Calculated properties

Crystal  Space group  Case  Functional  Remark  Result
hexagonal lanthanum oxide  -  missing oxygen atom neighboring hafnium substituting for lanthanum, q = -2, S = 3/2, O site with 4 La neighbors at an average distance of 2.39 Å, approximately C_3v symmetry  HSE06  the ground state is unsure  net unpaired spin on all hafnium atoms combined 0.23 electrons; net unpaired spin on all lanthanum atoms combined 1.82 electrons; net unpaired spin on all oxygen atoms combined 0.94 electrons
monoclinic hafnium oxide  -  silicon substituting for hafnium neighboring indium substituting for hafnium, charge state 0, total spin 1/2, approximate point group C1  r2SCAN on HSE06 geometries  a lower, rearranged state exists  net unpaired spin on all hafnium atoms combined -0.02 electrons; net unpaired spin on all indium atoms combined 0.00 electrons; net unpaired spin on all oxygen atoms combined 1.02 electrons; net unpaired spin on all silicon atoms combined 0.00 electrons
HfZrO$_4$ (HZO)  Pc  scandium substituting for hafnium neighboring scandium substituting for hafnium, polar orthorhombic polymorph, (001) planes occupied alternately by hafnium and zirconium, defect with net charge -1, electron spin 1/2 and symmetry close to C1  HSE06  this charge is never the stable one  net unpaired spin on all hafnium atoms combined 0.00 electrons; net unpaired spin on all oxygen atoms combined 1.04 electrons; net unpaired spin on all scandium atoms combined -0.02 electrons; net unpaired spin on all zirconium atoms combined -0.02 electrons